With r2SCAN, we obtain for an O atom (bonded to 3 Ga; 3.03 Å from the defect) at an O vacancy with one H 2.3 Å away (charge -1; as H on metal; the missing O was bonded to 1 In and 3 Ga; the metals nearest to the vacant site are Ga at 1.6 Å, Ga at 1.7 Å, Ga at 2.3 Å, In at 2.7 Å and Ga at 3.3 Å) in amorphous In-Ga oxide (In:Ga = 1:2) (remark: not checked against measurements; a learned potential made the glass; metals trap two of the electrons, and in HSE06 such forms are almost never as stable as charge +1; without the cell's charged background, about 0.2 eV higher per unit of positive charge; with the core hole its sign may differ) an initial-state O 1s binding-energy shift (relative to its element's mean in the defect-free film) of 0.44 eV and an initial-state O 1s binding-energy shift (relative to the same atom without the defect) of 0.04 eV.
With r2SCAN, we obtain for an O atom (bonded to 2 Ga and 1 Zn; to 3 Ga without the defect; 3.86 Å from the defect) at interstitial H (charge -1; as a hydroxyl; nearest metals Ga at 2.3 Å, Zn at 2.5 Å, Ga at 2.7 Å, Zn at 2.8 Å and Ga at 2.9 Å) in amorphous Ga-Zn oxide (Ga:Zn = 2:1) (remark: not checked against measurements; a learned potential made the glass; metals trap two of the electrons; without the cell's charged background, about 0.2 eV higher per unit of positive charge; with the core hole its sign may differ) an initial-state O 1s binding-energy shift (relative to its element's mean in the defect-free film) of -0.30 eV and an initial-state O 1s binding-energy shift (relative to the same atom without the defect) of -0.77 eV.